Compound  Space group  Method  Result
CaCo₅O₁₀  P-1  r2SCAN+U  largest atomic magnetic moment 1.01 μB; magnetisation μ_0M 0.00 T; energy by which FM order is favored over the best competing order -20 meV per magnetic atom
ZnAl₂  P4/nmm  r2SCAN+rVV10  ⟨ε_2^inter⟩ (λ = 800–2500 nm) 40.6; spectrally averaged (700–1350 nm) volume-normalised absorption of a small nanosphere in water 1.1 μm² per μm³; spectrally averaged (400–700 nm) volume-normalised absorption of a small nanosphere in water 3.7 μm² per μm³